First-principles data

Calculations on the band of the antisymmetric C-H stretch of CH3 bonded to In (4 modes per cell) at the reacting site after the step Hf-O-H* + InMe3 → Hf-O-InMe2* + CH4 (earlier: HfCl4 binds at O-H and loses Cl as HCl, then H2O replaces the grafted group's Cl with OH, releasing HCl (three times)) on α-cristobalite SiO$_2$(101) with a single-silanol density of 4.9 nm⁻² (slab model with a cell area of 1.6 nm²) with rev-vdW-DF2 (remark: such values missed their lab check in r2SCAN+rVV10; the product may have lower forms) yield an intensity-weighted band centre (harmonic) of 3052 cm⁻¹.